Compound & Case & Method & Remark & ETS relative to the separated reactants [eV] & Activation barrier relative to the adsorbed state [eV] & ΔE, separated reactants → adsorbed products [eV] & Reaction energy to the fully separated products, referenced to the separated reactants [eV] \\
\hline
amorphous SiO2 with 4.1 OH per nm² & reaction O-H* + Ru(EtCp)2 → O-Ru(EtCp)* + EtCpH (Ru(EtCp)2 = bis(ethylcyclopentadienyl)ruthenium) at a full inhibitor layer of 1,3-diisopropylimidazol-2-ylidene (bound by IiPr + H* → C9H17N2*; 0.7 per nm²), 1.45 nm² cell & optB88-vdW//r2SCAN+rVV10 & not checked against measurements; one patch of a glass that a learned potential made; the slab has a lower form & 0.59 & 1.75 & -0.21 & 1.71 \\